Simulation summary

Ga2PSb (P4/mmm) (on the lattice of In2PSb) was studied in LDA, where its computed bandgap energy equals 0.00 eV.
Within GFN1-xTB (tight binding), trigonal InGaN2 (P3m1, no. 156) (+1.5% uniaxial deformation along [1-100], cell otherwise fixed) is found to have a strain energy E_s of 1.454 meV/atom and a uniaxial tensile stress (negative in compression) of 2.016 GPa.
rhombohedral Na2TiMoO6 (R3, no. 146) (+3% biaxial strain parallel to (0001)) was studied in PBEsol, where its volume per atom equals 11.8 Å3/atom.
trigonal MoNiP2 (P-3m1, no. 164) (-1.6% biaxial strain parallel to (0001)) was studied in PBEsol, where its computed bandgap energy equals 0.00 eV.
A sheet of CdSn3O4 (-1% uniaxial strain in its plane, at right angles to a shortest lattice vector) was studied in PBEsol, where its mean NN distance equals 2.203 Å, its thickness between the outermost atoms equals 2.263 Å, its shortest Cd–neighbor distance in the first coordination shell equals 2.185 Å, its first-shell Cd bond distance (max.) equals 2.185 Å and its in-plane strain perpendicular to the loading direction equals 0.008 %.
Within MACE-MPA-0+D3(BJ) (machine-learned potential), monoclinic Sb4S3Te3 (C2/m, no. 12) is found to have a lowest optical phonon frequency at Γ (imaginary shown as negative) of -40.39 cm⁻¹.
In the lab, CoAl (Pm-3m) shows a density of 6.04 g/cm³ (cubic, theoretical density) and a = 2.857 Å (CsCl type). Within r²SCAN, B2 CoAl (Pm-3m) is found to have a mass density of 6.346 g/cm³, a mean NN distance of 2.444 Å, an a-axis lattice constant of 2.822 Å and an avg. NN distance at the Co site (8 neighbors) of 2.444 Å.
hexagonal K6ZnSe4 (P63mc, no. 186) (-0.75% biaxial strain parallel to (0001)) was studied in r²SCAN, where its a-axis lattice constant equals 10.12 Å, its lattice parameter c equals 7.963 Å, its mass density equals 2.899 g/cm³, its mean NN distance equals 2.935 Å, its shortest Se–neighbor distance in the first coordination shell equals 2.526 Å and its first-shell Se bond distance (max.) equals 2.539 Å.